Simulation summary

Compound & Symmetry & System & Functional & Remark & Result \\
\hline
PdTe2 & P-3m1 & +3.6% biaxial strain in the (0001) plane, other dimensions held & PBE & - & DOS near E$_{F}$ (about ±0.2 eV) 0.478 states/eV per atom; Fermi-surface average of v$_{F}$ 5.674 10⁵ m/s; ΔE vs. the undeformed cell 28.79 meV atom⁻¹; direction-averaged in-plane stress σ$_{ip}$ (positive for tension) 4.576 GPa \\
Ge5 Si2 Sn1 & R3m & +1.5% (0001) biaxial strain & r2SCAN & - & DOS near E$_{F}$ (about ±0.2 eV) 0.025 states/eV per atom \\
Hf1 Si4 Ti3 & Pmmm & +1% [010] uniaxial strain & PBEsol & - & DOS near E$_{F}$ (about ±0.2 eV) 0.566 states/eV per atom; ΔE vs. the undeformed cell 0.433 meV atom⁻¹; tension-positive uniaxial stress 0.839 GPa \\
WIrO4 & P-6m2 & - & r2SCAN & - & DOS near E$_{F}$ (about ±0.2 eV) 0.938 states/eV per atom \\
Ga2 La1 Ni1 & Cmmm & P = 12 GPa & LDA & - & DOS near E$_{F}$ (about ±0.2 eV) 0.667 states/eV per atom \\
In1 Ni2 Sb1 & P2$_{1}$ & - & PBE & - & DOS near E$_{F}$ (about ±0.2 eV) 0.465 states/eV per atom \\
LaNbCoAu & Amm2 & on the lattice of LaZrCoAu & PW91 & - & DOS near E$_{F}$ (about ±0.2 eV) 1.133 states/eV per atom; Fermi-surface average of v$_{F}$ 2.383 10⁵ m/s \\
Co1 Cu2 & I4/mmm & - & PBE & - & DOS near E$_{F}$ (about ±0.2 eV) 0.824 states/eV per atom; Fermi-surface average of v$_{F}$ 3.510 10⁵ m/s; spin polarisation in the vicinity of the Fermi level -62.68 %; largest local spin magnetic moment μ$_{spin}$ 1.649 μB \\
Cr1 N2 Zr1 & P4/mmm & - & revTPSS & - & DOS near E$_{F}$ (about ±0.2 eV) 0.360 states/eV per atom; Fermi-surface average of v$_{F}$ 5.609 10⁵ m/s; spin polarisation in the vicinity of the Fermi level 27.44 %; largest local spin magnetic moment μ$_{spin}$ 2.748 μB \\
scandium(II) hydride & Fm-3m & in the LuH$_{2}$ lattice & PBE & - & DOS near E$_{F}$ (about ±0.2 eV) 0.271 states/eV per atom; Fermi-surface average of v$_{F}$ 5.100 10⁵ m/s \\
Fe4 Ti1 Y1 & F-43m & in the YHfFe$_{4}$ lattice & PBE & doubtful & DOS near E$_{F}$ (about ±0.2 eV) 0.718 states/eV per atom; spin polarisation in the vicinity of the Fermi level 9.33 %; largest local spin magnetic moment μ$_{spin}$ 1.995 μB \\
Ca6 Cd1 Sr1 & P4/mmm & - & PBEsol & - & DOS near E$_{F}$ (about ±0.2 eV) 1.064 states/eV per atom \\